Calculated properties

HSEsol+SOC gives Hf2 N6 Ti3 Zr1 [C2/m] a calculated bandgap energy of 0.0 eV.

PET-OMat-S (machine-learned potential) gives magnesium germanium nitride (MgGeN<sub>2</sub>) [R3m] an elastic stiffness constant C<sub>44</sub> of 54.18 GPa, a Poisson's ratio (Voigt–Reuss–Hill average) of 0.268, a polycrystalline longitudinal sound velocity of 7.184 km/s, a transverse elastic wave velocity in the polycrystal of 4.046 km/s and a Debye temperature Θ<sub>D</sub> from the average sound velocity of 580.1 K.

GGA-PBEsol predicts that Al4 As4 Cd1 S1 [R3m] (biaxial ε<sub>∥</sub> = +1%, (10-10) plane) has a softest optical mode frequency at q = 0 (negative if unstable) of 40.40 cm⁻¹.

GGA-PBEsol predicts that Al8NP7 [P-4m2] has a transverse elastic wave velocity in the polycrystal of 4.493 km/s and a Debye temperature Θ<sub>D</sub> from the average sound velocity of 559.9 K.

HSE gives Al5 As3 O3 [Pmm2] a bulk modulus B<sub>0</sub> of 81 GPa.

TPSS predicts that Hg1 Mg4 Se2 Te3 [R3m] has a calculated lowest direct band-gap energy E<sub>dir</sub> of 0.957 eV.

SevenNet-l3i5 (machine-learned potential) predicts that InAl2 [C2/m] has an E<sub>form</sub> of 0.1 eV per atom.

optB88-vdW gives Cd1 Ga2 O6 Si1 [R3] a cell volume per atom of 10 A^3/atom.

WC gives Al4 Hf1 Ti2 [I4/mmm] a mean density of states in a window of roughly ±0.2 eV centred on E<sub>F</sub> of 0.740 states/eV per atom.

r²SCAN predicts that Ba1 Ca3 S4 [Cmmm] has an E<sub>form</sub> of -2.4 eV per atom.

WC gives B2 Ge1 P2 Si3 [C2] a ΔH<sub>mix</sub> relative to BSi<sub>2</sub>P (I-42d) and BGe<sub>2</sub>P (I-42d) of 1.141 meV atom⁻¹.

GGA-PBEsol gives nickel tungstate (NiWO<sub>4</sub>) [P-1] (remark: not the ground state; doubtful: two programs disagree under PBEsol) a magnetic moment per atom of 0.3 μ_B/atom.